compound & symmetry & system & theory & remark & result \\
\hline
ScCoSi & Pnma & - & r²SCAN, from the Fermi surface & - & mean plasma energy ħω_p 1.32 eV \\
AgPb3SiSe4Br3 & P63 & - & hybrid DFT (HSE06) & - & net magnetization 0.00 μ_B/atom \\
MgRh3Ga2 & P-3m1 & - & DFT (r2SCAN) & - & G-modulus 95 GPa; Young's modulus 243 GPa \\
ferroelectric orthorhombic HfO2 & - & hafnium-site scandium (Sc_Hf) & r²SCAN, against HSE06's band edges & - & deepest defect level measured from the nearest band edge 0.91 eV; dopant acceptor level above the VBM 0.91 eV \\
GaAlO3 & R3c & - & hybrid DFT (HSE06) & - & ΔEf -2.54 eV/atom \\
ZnAl & R-3m & - & DFT (r2SCAN) & - & ΔEf 0.03 eV/atom \\
LiYbYWO6 & P21 & - & DFT (r2SCAN) & - & bulk modulus 123 GPa \\
Na5Li(C2O4)3 & P-1 & - & derived from HSE06, and from the study of self-trapping (r²SCAN+rVV10, with the carrier's self-interaction removed), with any spin-orbit correction & - & calculated band gap (including any spin-orbit correction) minus the self-trapped hole level depth 1.61 eV \\
TaNb2N3 & P-62m & - & DFT (r2SCAN) & - & net magnetization 0.00 μ_B/atom \\
In2TeSe2 & R3m & - & hybrid DFT (HSE06) & - & calculated bandgap energy 0.33 eV \\
Pd4PtCu4Zn & R3m & - & RPBE & relaxed again to a volume 11% larger than its try's & DFT-RPBE adsorption energy E_ads of H -0.39 eV \\
GaSi2As & Pmn21 & - & DFT (r2SCAN) & - & ΔEf -0.18 eV/atom \\
LiCa2IO6 & R-3 & - & hybrid DFT (HSE06) & - & calculated Eg^dir 5.21 eV; calculated band gap with SOC 5.04 eV \\
MgSeO4·3H2O & P213 & - & DFT (r2SCAN) & - & ΔEf -1.26 eV/atom \\
As6S5 & P1 & - & DD-r²SCANH with spin-orbit coupling & - & difference between the lowest direct and fundamental band gaps (E_dir − Eg) in DD-r2SCANH 0.38 eV \\
BeThO3 & Pm-3m & - & DFT (r2SCAN) & - & G-modulus 153 GPa; Young's modulus 381 GPa \\